{"compound": "triclinic ordered Mg0.2Zn0.2Cd0.6Te", "space_group": "No. 1", "method": "PBEsol", "remark": "doubtful", "direction-averaged optical dielectric constant": 8.089, "mean long-wavelength refractive index": 2.844}
{"compound": "orthorhombic Cd5BeS4Se2", "space_group": "No. 25", "method": "PBEsol", "remark": "doubtful", "direction-averaged optical dielectric constant": 6.646, "mean long-wavelength refractive index": 2.578}
{"compound": "tetragonal Mg2CuInS4", "space_group": "No. 121", "method": "r2SCAN+D3(BJ)-ATM", "direction-averaged optical dielectric constant": 5.418, "mean long-wavelength refractive index": 2.328}
{"compound": "orthorhombic ordered MgZn0.5Cd0.5PtO4", "space_group": "No. 44", "method": "r2SCAN+D3(BJ)-ATM", "direction-averaged optical dielectric constant": 4.936, "mean long-wavelength refractive index": 2.222}
{"compound": "rhombohedral MgLaLuSiO6", "space_group": "No. 146", "method": "r2SCAN", "direction-averaged optical dielectric constant": 4.064, "mean long-wavelength refractive index": 2.016, "birefringence Δn (n_e − n_o)": -0.029}
{"compound": "tetragonal KTlS2", "space_group": "No. 140", "method": "r2SCAN", "direction-averaged optical dielectric constant": 5.482, "mean long-wavelength refractive index": 2.341}
{"compound": "triclinic RbHgBiBr3Cl3", "space_group": "No. 1", "method": "r2SCAN", "direction-averaged optical dielectric constant": 3.233, "mean long-wavelength refractive index": 1.798}
{"compound": "tetragonal ordered Cs1.5Rb0.5S", "space_group": "No. 115", "system": "at 0.5 GPa", "method": "LDA", "direction-averaged optical dielectric constant": 3.612, "mean long-wavelength refractive index": 1.901, "birefringence Δn (n_e − n_o)": 0.000}